Simulation summary

- underdense amorphous InGaZnO<sub>4</sub> of density 4.75 g/cm³, Ga atom (bonded to 5 O; 3.87 Å from the defect) at interstitial H (charge +1; as a hydroxyl; nearest metals Zn at 2.5 Å, In at 2.6 Å, Zn at 2.6 Å, In at 2.8 Å and In at 3.0 Å): LAK on r2SCAN geometries (remark: such values missed their lab check; a learned potential made the glass) ⁷¹Ga quadrupole coupling constant (C_Q) 7.1 MHz